Simulation summary

We ran GGA-PBEsol on Ru₂As₂TeSe [P1̄, No. 2] (P = 6 GPa) and found that its volume is 17.9 Å^3/atom.